[r2SCAN] FePt5Zn4 in P4/mmm, (110) surface, film 7.9 angstroms in thickness: vacuum work function = 4.8 eV
[PBEsol] ordered MgSe0.5Te0.5 in I-42d, (110) surface, film 13.1 angstroms in thickness: computed energy band gap = 2.5 eV
[r2SCAN] Ba2MgSn6 in P-3m1, (11-20) surface, film 6.9 angstroms in thickness: average nearest-neighbor distance = 3.047 Å, film thickness t from the outermost nuclear positions = 6.255 Å, minimum interatomic distance = 2.878 Å
[evGW0@r2SCAN] Se2Te in C2/m, 2D sheet, 2 layers thick: computed smallest valence-to-conduction band gap at the same k-point = 2.385 eV
[HISS] Li4NpO5 in I4/m, neutral point defect Li_i, 30-atom supercell (remark: doubtful): computed widest DOS gap near the Fermi level E_F = 2.621 eV
[r2SCAN] FeNi3P2 in C2/c: average DOS within approximately ±0.4 eV of the Fermi level = 0.431 states/eV per atom
[HSE06] Ba3In2O9W in P-3m1, neutral point defect V_Ba (site 1 of 2), 45-atom host supercell, chemical potentials taken from the elemental phases (remark: doubtful: it includes the strain energy of another functional's geometry): energy of formation = 9.5 eV
[r2SCAN] CdCuTi4 in Pmmn: V/N = 17 Å3/atom